the reaction MoCp(CO)2(NO)* → MoCp(CO)2* + NO* on Mo(110) precovered with 6.8 O per nm² (simulation cell of 1.75 nm² in the surface plane) was studied in RPBE//rev-vdW-DF2 (remark: only an estimate, as no saddle converged), where its energy of the transition state relative to the gas-phase reactant equals -1.50 eV and its energy of the transition state less that on the clean surface, both relative to the gas equals 1.46 eV.
the reaction SiH2F2* → SiH2F* + F* on Ir(100) was studied in rev-vdW-DF2 (remark: this method missed its lab check; it probably has a faster way to split; only an estimate, as no saddle converged; a reactant or product has no intact minimum), where its energy of the transition state relative to the gas-phase reactant equals -0.23 eV.
Within r²SCAN+rVV10//rev-vdW-DF2, the reaction AlCl* → Al* + Cl* on Al/Rh-terminated RhAl(110) precovered with 4.9 AlCl per nm² (simulation cell of 1.01 nm² in the surface plane) (remark: the same calculation in rev-vdW-DF2 missed its lab check on clean surfaces' barriers; the barrier may be too high, as the path starts above the reactants' lowest state; any barrier to entering the layer is left out) is found to have an energy of the transition state relative to the gas-phase reactant of -1.61 eV.
Within RPBE//rev-vdW-DF2, *RhCl(CO)2 → *Rh(CO)2 + *Cl on Rh(111) predosed with zinc to 15.9 atoms nm⁻² (simulation cell of 1.01 nm² in the surface plane) is found to have an energy of the transition state relative to the gas-phase reactant of -0.94 eV and an energy of the transition state less that on the clean surface, both relative to the gas of 0.79 eV.
Within RPBE//rev-vdW-DF2, Al(CH3)2Cl* → Al(CH3)2* + Cl* on Al/Co-terminated CoAl(110) with 6.6 preadsorbed CH3 per nm² (simulation cell of 0.91 nm² in the surface plane) (remark: the barrier may be too high, as the path starts above the reactants' lowest state; the saddle has no imaginary mode on a rigid slab; the layer rearranges into a higher form than its reference, and a lower one may exist; any barrier to entering the layer is left out) is found to have an energy of the transition state relative to the gas-phase reactant of 2.05 eV.
the dmbd (2,3-dimethylbutadiene) H-loss step Ru(dmbd)(CO)3* → Ru(CH3C(CH2)C(CH2)CH2)(CO)3* + H* on Ru(10-15) precovered with 5.9 CO per nm² (1.69 nm² cell, dmbd: 2,3-dimethylbutadiene) was studied in rev-vdW-DF2 (remark: this method missed its lab check on clean surfaces' barriers; any barrier to entering the layer is left out), where its energy of the transition state relative to the gas-phase reactant equals -4.03 eV.
the reaction Co(iPr-dad)2* → Co(CH3CH(CH3)NCHCNCH(CH3)CH3)(iPr-dad)* + H* on Si-terminated CoSi2(111) precovered with 4.0 CH3 per nm² (1.49 nm² cell, iPr-dad: 1,4-diisopropyl-1,4-diazabutadiene) was studied in rev-vdW-DF2 (remark: this method missed its lab check on clean surfaces' barriers; the layer rearranges into a higher form than its reference, and a lower one may exist; any barrier to entering the layer is left out), where its energy of the transition state relative to the gas-phase reactant equals -0.34 eV.
Within RPBE//rev-vdW-DF2, H2* dissociation to 2 H* on tetragonal-phase WSi2(112) (Si-terminated, 8.0 Cl/nm² precoverage) (simulation cell of 1.24 nm² in the surface plane) (remark: the layer has a lower arrangement that the search missed; the surface itself rearranges; may include a further rebuilding of the surface; the saddle is mainly another motion than the bond's breaking) is found to have an energy of the transition state relative to the gas-phase reactant of 1.02 eV.
H transfer to the surface (Si3H8* → SiH3SiHSiH3* + H*) on the Si-terminated Mo3Si(110) slab with a preadsorbed F layer of 14.8 atoms nm⁻² (simulation cell of 1.35 nm² in the surface plane) was studied in optB88-vdW//rev-vdW-DF2 (remark: the same calculation in rev-vdW-DF2 missed its lab check on clean surfaces' barriers; the surface itself rearranges; counts from the reactant's rearranged layer; may include a further rebuilding of the surface), where its energy of the transition state relative to the gas-phase reactant equals 0.75 eV.
the reaction TiCpCl3* → TiCl3* + (Cp)* on Al-terminated γ-TiAl(110) precovered with 7.3 CH3 per nm² (simulation cell of 1.37 nm² in the surface plane) was studied in rev-vdW-DF2 (remark: this method missed its lab check on clean surfaces' barriers; the saddle has no imaginary mode on a rigid slab; the surface itself rearranges; the program warned about an electronic state; counts from the reactant's rearranged layer; a lower path may have been missed; DFT didn't follow the whole path), where its energy of the transition state relative to the gas-phase reactant equals 0.76 eV.
the reaction Ru(acac)2(CO)2* → Ru(acac)2(CO)* + CO* on Al-terminated RuAl(100) precovered with 1.9 acac per nm² (1.61 nm² cell, acac: acetylacetonate) was studied in rev-vdW-DF2 (remark: this method missed its lab check on clean surfaces' barriers; any barrier to entering the layer is left out), where its energy of the transition state relative to the gas-phase reactant equals -2.63 eV.
the reaction Al(C2H5)3* → Al(C2H5)2* + C2H5* on Al-terminated Al3Ta(110) precovered with 2.9 N(CH3)2 per nm² (1.4 nm² cell) was studied in rev-vdW-DF2 (remark: this method missed its lab check on clean surfaces' barriers; the layer rearranges into a higher form than its reference, and a lower one may exist; any barrier to entering the layer is left out), where its energy of the transition state relative to the gas-phase reactant equals -0.47 eV.
Within RPBE//rev-vdW-DF2, the decomposition of SiH3CH3* to CH3* + SiH3* on Si-terminated NiSi2(111) with an overlayer of 15.6 Si atoms nm⁻² (simulation cell of 1.15 nm² in the surface plane) is found to have an energy of the transition state relative to the gas-phase reactant of 2.20 eV.
Within rev-vdW-DF2, F transfer to the surface (NbF5* → NbF4* + F*) on the Si-terminated NbSi2(10-12) slab with a preadsorbed Cl layer of 7.8 atoms nm⁻² (simulation cell of 1.53 nm² in the surface plane) (remark: this method missed its lab check on clean surfaces' barriers; the layer has a lower arrangement that the search missed; the surface itself rearranges; counts from the reactant's rearranged layer; any barrier to entering the layer is left out) is found to have an energy of the transition state relative to the gas-phase reactant of 0.00 eV.
the reaction Sc(MeCp)3* → Sc(cyclo[C(CH2)CHCHCHCH])(MeCp)2* + H* on Al/Sc-terminated Al3Sc(111) precovered with 3.4 C2H5 per nm² (2.03 nm² cell) was studied in r²SCAN+rVV10//rev-vdW-DF2 (remark: the same calculation in rev-vdW-DF2 missed its lab check on clean surfaces' barriers; the surface itself rearranges; the layer rearranges into a higher form than its reference, and a lower one may exist; any barrier to entering the layer is left out), where its energy of the transition state relative to the gas-phase reactant equals 0.42 eV.
Within RPBE//rev-vdW-DF2, the reaction Ni(tmeda)Cl2* → NiCl2* + tmeda* on Ni/Si-terminated NiSi(111) precovered with 2.6 Si per nm² (1.54 nm² cell, tmeda: tetramethylethylenediamine) (remark: the saddle has no imaginary mode on a rigid slab; the surface itself rearranges; DFT didn't follow the whole path; may be bound too weakly, as this method favours another spin; further bonds break past the saddle) is found to have an energy of the transition state relative to the gas-phase reactant of 0.46 eV.